First-principles data

monoclinic SiC (Cm, No. 8) was studied in DFT (PBE) (remark: doubtful), where its density of electronic states g(E) within roughly 0.4 eV on either side of the Fermi level equals 0.131 states/eV per atom.
rhombohedral ThFe$_{3}$ (R$\bar{3}$m, No. 166) was studied in PBEsol+U, where its density of electronic states g(E) within roughly 0.4 eV on either side of the Fermi level equals 1.230 states/eV per atom, its spin polarisation near the Fermi level equals -40.31 % and its maximum site-projected spin moment equals 2.192 μB.
Within rSCAN, A15 Nb$_{3}$Ga is found to have a density of electronic states g(E) within roughly 0.4 eV on either side of the Fermi level of 1.218 states/eV per atom.
monoclinic TaNbMo$_{2}$Ir$_{4}$Si$_{4}$ (Pm, No. 6) was studied in DFT (r2SCAN), where its density of electronic states g(E) within roughly 0.4 eV on either side of the Fermi level equals 0.378 states/eV per atom, its spin polarisation near the Fermi level equals 2.69 % and its maximum site-projected spin moment equals 0.695 μB.
Within optB88-vdW, a neutral vacant Se site (Va$_{\mathrm{Se}}$) (next to 3 Mo) in hexagonal TaMoSe$_{4}$ (P$\bar{6}$m2, No. 187) (24-atom supercell at -0.75% (0001) epitaxial strain) is found to have a density of electronic states g(E) within roughly 0.4 eV on either side of the Fermi level of 0.474 states/eV per atom.
Within DFT (PBEsol), Hf incorporated on the Zr sublattice (Hf$_{\mathrm{Zr}}$) in MgCu2-type ZrV$_{2}$ (with 25% hafnium) is found to have a density of electronic states g(E) within roughly 0.4 eV on either side of the Fermi level of 1.707 states/eV per atom.
Within DFT (r2SCAN), rock-salt NbC (Fm-3m) (remark: doubtful) is found to have a density of electronic states g(E) within roughly 0.4 eV on either side of the Fermi level of 0.369 states/eV per atom.
Within DFT (r2SCAN), orthorhombic HfZrNbN$_{3}$ (Imm2, No. 44) is found to have a density of electronic states g(E) within roughly 0.4 eV on either side of the Fermi level of 0.321 states/eV per atom.
monoclinic Zr$_{2}$Ti$_{2}$GaAl$_{3}$ (P2/m, No. 10) was studied in AM05, where its density of electronic states g(E) within roughly 0.4 eV on either side of the Fermi level equals 0.808 states/eV per atom.
Ga incorporated on the Si sublattice (Ga$_{\mathrm{Si}}$) (site 1 of 3) in orthorhombic HfTi$_{3}$Si$_{8}$ (C222, No. 21) (1 of 16 replaced) was studied in DFT (PBEsol), where its density of electronic states g(E) within roughly 0.4 eV on either side of the Fermi level equals 0.385 states/eV per atom.
Mn at a substitutional site (Mn$_{\mathrm{Si}}$) in β-tin Si (I4$_{1}$/amd, No. 141) (1 of 32 replaced) was studied in DFT (r2SCAN), where its density of electronic states g(E) within roughly 0.4 eV on either side of the Fermi level equals 0.339 states/eV per atom, its spin polarisation near the Fermi level equals -6.01 %, its net spin magnetic moment per cell equals 2.851 μB and its maximum site-projected spin moment equals 3.059 μB.
Within DFT (PBE), a neutral Se vacancy (site 3 of 3) in Cu2SSe (P3m1) (36-atom cell) is found to have a density of electronic states g(E) within roughly 0.4 eV on either side of the Fermi level of 0.351 states/eV per atom.
tetragonal Eu$_{3}$LuHg$_{2}$Cd$_{2}$ (P$\bar{4}$m2, No. 115) was studied in DFT (PBE) (remark: doubtful), where its density of electronic states g(E) within roughly 0.4 eV on either side of the Fermi level equals 1.692 states/eV per atom and its spin polarisation near the Fermi level equals 64.30 %.
orthorhombic Ni$_{2}$Si was studied in DFT (PBE), where its density of electronic states g(E) within roughly 0.4 eV on either side of the Fermi level equals 0.422 states/eV per atom.
Within DFT-LDA, Br incorporated on the Se sublattice (Br$_{\mathrm{Se}}$) (next to 3 Ti) in trigonal HfTiSe$_{4}$ (P$\bar{3}$m1, No. 164) (1 of 16 replaced) (remark: doubtful: the average over energy may be far from the value at the Fermi level itself, and can even change the other way) is found to have a density of electronic states g(E) within roughly 0.4 eV on either side of the Fermi level of 0.297 states/eV per atom.
Within WC, tetragonal SrAl$_{4}$ (I4/mmm, No. 139) is found to have a density of electronic states g(E) within roughly 0.4 eV on either side of the Fermi level of 0.300 states/eV per atom.
Sb substituting for Si in GeSi2C2Sn (Cm) (1 in 10) was studied in AM05, where its density of electronic states g(E) within roughly 0.4 eV on either side of the Fermi level equals 0.254 states/eV per atom.
A neutral As-on-Ni antisite (As$_{\mathrm{Ni}}$) in tetragonal RhNiAs (P4/nmm, No. 129) (24-atom supercell) was studied in DFT (PBEsol), where its density of electronic states g(E) within roughly 0.4 eV on either side of the Fermi level equals 0.389 states/eV per atom.
Sn incorporated on the Hf sublattice (Sn$_{\mathrm{Hf}}$) (site 1 of 2) in tetragonal HfZrN$_{2}$ (P4/nmm, No. 129) (with 25% tin) was studied in DFT-LDA, where its density of electronic states g(E) within roughly 0.4 eV on either side of the Fermi level equals 0.269 states/eV per atom.
Within DFT (PBEsol), Zr incorporated on the Hf sublattice (Zr$_{\mathrm{Hf}}$) (next to 6 N) in trigonal Hf$_{3}$CN$_{2}$ (P$\bar{3}$m1, No. 164) (16.7% Zr doping, in-plane biaxial strain of +0.8%, (0001) orientation (pseudocubic {111})) is found to have a density of electronic states g(E) within roughly 0.4 eV on either side of the Fermi level of 0.270 states/eV per atom.
monoclinic SrCaPd$_{2}$In (Cc, No. 9) was studied in DFT-LDA, where its density of electronic states g(E) within roughly 0.4 eV on either side of the Fermi level equals 0.438 states/eV per atom and its formation energy referenced to the C2/c phases of Sr$_{2}$Pd$_{2}$In and Ca$_{2}$Pd$_{2}$In equals 8.756 meV/atom.
Ti2HfCN2 (P3m1) was studied in WC, where its density of electronic states g(E) within roughly 0.4 eV on either side of the Fermi level equals 0.350 states/eV per atom.
Within DFT (r2SCAN), a neutral vacant Ge site (Va$_{\mathrm{Ge}}$) (next to 1 C) in trigonal Ge$_{3}$Si$_{3}$C$_{2}$ (P3m1, No. 156) (32-atom supercell) is found to have a density of electronic states g(E) within roughly 0.4 eV on either side of the Fermi level of 0.136 states/eV per atom.
Within DFT (PBE), Bi substituting for Si in WSiC2 (P63mc) (25% Bi) is found to have a density of electronic states g(E) within roughly 0.4 eV on either side of the Fermi level of 0.341 states/eV per atom.